Task: estimate the mBJ result for O6Pb2TiZr in R3m (+1% biaxial strain in the (0001) plane).
Answer: conduction-band effective mass 2.10 m₀

Task: estimate the PBE+D4 result for rock-salt ClLi (+1.5% biaxial strain in the (110) plane).
Answer: conduction-band effective mass 0.46 m₀

Task: estimate the PBEsol result for LiGaMo2O8 in P-1 (-3.6% biaxial strain in the (010) plane).
Answer: conduction-band effective mass 3.49 m₀

Q: What does r2SCAN+rVV10 give for O5TaV in P21/m (at 1.5 GPa) (remark: doubtful)?
A: The conduction-band effective mass is 3.02 m₀.

Q: What does r2SCAN give for zinc-blende MgS?
A: The conduction-band effective mass is 0.28 m₀.

Task: estimate the WC result for Hf2LaNaO6 in P4/mmm.
Answer: conduction-band effective mass 0.58 m₀

Task: estimate the PW91 result for a sheet of Zr3Cl4F2 (-1.5% uniaxial strain in its plane, at right angles to a shortest lattice vector) (remark: doubtful).
Answer: conduction-band effective mass 1.03 m₀

Q: What does PBEsol give for a sheet of PbBi2Se4 (+3% uniaxial strain in its plane, at right angles to a shortest lattice vector, other dimensions held)?
A: The conduction-band effective mass is 0.11 m₀.

Task: estimate the GFN1-xTB (tight binding) result for columbite O2Ti (remark: doubtful).
Answer: conduction-band effective mass 4.26 m₀
In the lab, O2Ti (anatase, I41/amd) shows an electron mass of 1 m_e (approximate).

Task: estimate the PBEsol result for CaO6Sn2Sr in Fm-3m (at 7.5 GPa).
Answer: conduction-band effective mass 0.24 m₀

Task: estimate the PBEsol result for Ge2O8SiSn in Immm (+4.5% uniaxial strain along [001]).
Answer: conduction-band effective mass 0.25 m₀

Task: estimate the GLLB-SC result for β-Cu2HgI4.
Answer: conduction-band effective mass 0.27 m₀

Task: estimate the LDA result for Br2CdCl2Zn in Cm (+2% biaxial strain in the (100) plane).
Answer: conduction-band effective mass 0.29 m₀

Task: estimate the PBE result for Ge5N8Si in Pm.
Answer: conduction-band effective mass 0.27 m₀

Q: What does r2SCAN give for B6N5P in Cm (-1% biaxial strain in the (010) plane)?
A: The conduction-band effective mass is 0.43 m₀.

Task: estimate the PBE result for O6TeTl6 in R-3 (+2.25% uniaxial strain along [1-100]) (remark: doubtful).
Answer: conduction-band effective mass 0.48 m₀